Calculated properties

We ran HSE06 on BiHgO2Cl (P21/m, monoclinic) and found that its calculated band-gap energy is 3.13 eV.